Calculated properties

lutetium yttrium nitride (Lu2YN3) (Immm), (010) facet, 4.8 Å thick layer by GGA-PBE => E_surf 1.04 J/m2
InGa2N3 (Cmc21), (100) surface, 9.9 Å film by GGA-PBEsol => E_surf 1.75 J/m2
Al5PAs4 (I-4), (100) facet, 8.9 Å thick layer by GGA-PBEsol => E_surf 1.35 J/m2
nickel mercury silicide (Ni2HgSi) (P4/mmm), (110) facet, 8.1 Å thick layer by SevenNet-l3i5 (machine-learned potential) => E_surf 0.55 J/m2
half-Heusler TiNiSi, (110) facet, 5.9 Å thick layer by MACE-MPA-0 (machine-learned potential) => E_surf 2.02 J/m2
Al6As4SbP (Cm), (010) facet, 12.3 Å thick layer by LDA (remark: doubtful: it includes the strain energy of another functional's geometry) => E_surf 0.93 J/m2
Ni-Al compound NiAl (R-3m), (11-20) facet, 6.8 Å thick layer by GGA-PBE => E_surf 1.71 J/m2
magnesium mercury selenide (MgHgSe2) (P3m1), (11-20) facet, 4.3 Å thick layer by LDA => E_surf 0.36 J/m2